{"compound": "homogeneous gas-phase silylation step SiH2Cl2 + Si2Cl6 → SiH2ClSiCl3 + SiCl4", "method": "CCSD(T)//ωB97X-D3(BJ)", "remark": "not checked against measurements", "enthalpic barrier at 298 K from infinitely separated reactants along the singlet reaction path [kJ/mol]": 278.8}
{"compound": "gas-phase reaction Zr(NHMe)4 → ZrH(NHMe)3 + HN=CH2", "method": "ωB97M-V", "remark": "not checked against measurements; the saddle lies below the separated products", "single-step enthalpy barrier at 298 K [kJ/mol]": 165.5, "one-step free-energy barrier, ΔG‡, at T = 298 K and p = 1 bar [kJ/mol]": 173, "one-step free-energy barrier, ΔG‡, at T = 500 K and p = 1 bar [kJ/mol]": 177, "one-step free-energy barrier, ΔG‡, at T = 700 K and p = 1 bar [kJ/mol]": 180, "single-step entropy of the transition state relative to the reactants at 298 K and 1 bar [J/(mol K)]": -25}
{"compound": "the gas-phase reaction NH3 + cyclo[CH2SiH2CH2SiH2] → CH3SiH2CH2SiH2NH2", "system": "second reactant: a molecular model of a carbosilane ring of two Si; surface modeled: a low-k organosilicate", "method": "PW6B95-D3(BJ)//ωB97X-D3(BJ)", "remark": "not checked against measurements", "enthalpic barrier at 298 K from infinitely separated reactants along the singlet reaction path [kJ/mol]": 129.7}
{"compound": "gas-phase reaction BH2I → BI + H2", "method": "r2SCAN-D4//PBE0-D3(BJ)", "remark": "the same calculation in ωB97M-V missed its lab check on main-group barriers; the program warned about an electronic state", "single-step activation enthalpy at 298 K [kJ/mol]": 346.0}
{"compound": "gas-phase reaction TaCl5 + SiH4 → TaHCl4 + SiH3Cl", "method": "PBE0-D3(BJ)", "remark": "not checked against measurements", "enthalpy of activation at 298 K (one step, relative to separated reactants) [kJ/mol]": 66.2, "ΔS‡ (298 K, 1 bar), one step, relative to separated reactants [J/(mol K)]": -135}
{"compound": "gas-phase reaction IrBr3 + NH3 → IrBr2(NH2) + HBr", "method": "r2SCAN-D4//PBE0-D3(BJ)", "remark": "not checked against measurements; the saddle lies below the separated products; a ground state's spin is unsure; the products need a change of spin; the barrier from the reactants' complex may be much higher", "enthalpy of activation at 298 K (one step, relative to separated reactants) [kJ/mol]": 24.4}
{"compound": "the gas-phase reaction V(NEtMe)4 + HF → VF(NEtMe)3 + HNEtMe", "method": "r2SCAN-D4//PBE0-D3(BJ)", "remark": "not checked against measurements; the reactants first form a complex; the barrier from the reactants' complex may be much higher", "enthalpy of activation at 298 K (one step, relative to separated reactants) [kJ/mol]": -45.8}
{"compound": "gas-phase reaction GaMe2(OMe) → GaHMe2 + HCHO", "method": "ωB97M(2)//PBE0-D3(BJ)", "remark": "not checked against measurements; the saddle lies below the separated products", "single-step enthalpy barrier at 298 K [kJ/mol]": 150.5}
{"compound": "the gas-phase reaction Ru(EtCp)(dmpd) + H2 → Ru(EtCp)H + Hdmpd", "system": "dmpd: 2,4-dimethylpentadienyl", "method": "PBE0-D3(BJ)", "remark": "not checked against measurements; the saddle lies below the separated products; oxidative addition wasn't searched", "enthalpy of activation at 298 K (one step, relative to separated reactants) [kJ/mol]": 170.4, "ΔS‡ (298 K, 1 bar), one step, relative to separated reactants [J/(mol K)]": -112}
{"compound": "gas-phase reaction Ir(iPr-amd)(C2H4)2 + NH3 → Ir(NH2)(C2H4)2 + HiPr-amd", "system": "iPr-amd: N,N'-diisopropylacetamidinato", "method": "ωB97M(2)//PBE0-D3(BJ)", "remark": "not checked against measurements; the saddle lies below the separated products; the barrier from the reactants' complex may be much higher", "enthalpy of activation at 298 K (one step, relative to separated reactants) [kJ/mol]": 7.8}
{"compound": "gas-phase reaction Si(CH3)3(OCH3) + Si(OH)(NH2)3 → Si(CH3)3(OSi(NH2)3) + CH3OH", "system": "second reactant: a molecular model of a silanol on nitride; surface modeled: silicon nitride", "method": "r2SCAN-D4//ωB97X-D3(BJ)", "remark": "not checked against measurements", "enthalpic barrier at 298 K from infinitely separated reactants along the singlet reaction path [kJ/mol]": 99.7}
{"compound": "gas-phase silylation WH2Cp2 + SiH2Cl2 → WH(SiHCl2)Cp2 + H2", "method": "PW6B95-D3(BJ)//ωB97X-D3(BJ)", "remark": "not checked against measurements", "enthalpic barrier at 298 K from infinitely separated reactants along the singlet reaction path [kJ/mol]": 123.0}
{"compound": "the gas-phase reaction Si(NMe2)3(NiPr2) → Si(NHiPr)(NMe2)3 + propene", "method": "CCSD(T)//PBE0-D3(BJ)", "remark": "not checked against measurements", "single-step enthalpy barrier at 298 K [kJ/mol]": 291.2}
{"compound": "the gas-phase ligand exchange Ta((CH3)3CN)(N(CH3)2)3 + Si2H6 → TaH((CH3)3CN)(N(CH3)2)2 + CH3N(CH3)SiH2SiH3", "method": "PW6B95-D3(BJ)//ωB97X-D3(BJ)", "remark": "not checked against measurements; the saddle lies below the separated products", "enthalpic barrier at 298 K from infinitely separated reactants along the singlet reaction path [kJ/mol]": 15.5}
{"compound": "gas-phase reaction SiH3OCH(CH3)2 → CH3C(CH3)O + SiH4", "method": "ωB97M-V//PBE0-D3(BJ)", "remark": "this method missed its lab check on main-group barriers", "single-step activation enthalpy at 298 K [kJ/mol]": 277.3}
{"compound": "gas-phase reaction InH2(NH2) → InH + NH3", "method": "r2SCAN-D4//PBE0-D3(BJ)", "remark": "not checked against measurements", "single-step enthalpy barrier at 298 K [kJ/mol]": 189.6}